First-principles data

Co-Al compound Co$_2$Al$_5$ in R$\bar{3}$m, (11$\bar{2}$0) facet, film thickness 5.5 Å
functional: PBEsol
N(E) within ~0.2 eV of E$_F$: 0.772 states/eV per atom
electron spin polarization in an energy window around E$_F$: -32.21 %
maximum atom-resolved spin moment: 1.056 μ_B

HoAu2 in I4/mmm, (001) surface, 4.5 Å film
functional: PBEsol+SOC
remark: doubtful
N(E) within ~0.2 eV of E$_F$: 1.370 states/eV per atom

Fe-Pt-Pd compound Fe$_3$PtPd$_2$ in Pmmm, (110) facet, film thickness 6.5 Å
functional: HSE06
N(E) within ~0.2 eV of E$_F$: 0.279 states/eV per atom
maximum atom-resolved spin moment: 3.498 μ_B

Fe-Co-Ni compound Fe$_3$Co$_2$Ni$_7$ in C2, (001) facet, film thickness 6.0 Å
functional: BEEF-vdW
N(E) within ~0.2 eV of E$_F$: 1.095 states/eV per atom
maximum atom-resolved spin moment: 2.886 μ_B

Pd-Au compound Pd$_8$Au in I4/mmm, (100) facet, film thickness 4.1 Å
functional: HSEsol
N(E) within ~0.2 eV of E$_F$: 1.067 states/eV per atom

LaPd2Ga in R-3m
functional: rev-vdW-DF2
N(E) within ~0.2 eV of E$_F$: 0.518 states/eV per atom
mean Fermi velocity ⟨v$_F$⟩: 5.458 10⁵ m/s

Ru-Pt-Ni compound RuPtNi$_2$ in P4/mmm
functional: mBEEF
N(E) within ~0.2 eV of E$_F$: 0.881 states/eV per atom

titanium germanide (Ti$_3$Ge$_2$) in P4/mbm, (100) facet, film thickness 10.1 Å
functional: WC
N(E) within ~0.2 eV of E$_F$: 1.130 states/eV per atom